[r²SCAN0] orthorhombic CaSe3Sr2 [Cmcm] (remark: doubtful: it includes the strain energy of another functional's geometry): energy of mixing from CaSe and SrSe in the P63/mmc structure = 10.69 meV/atom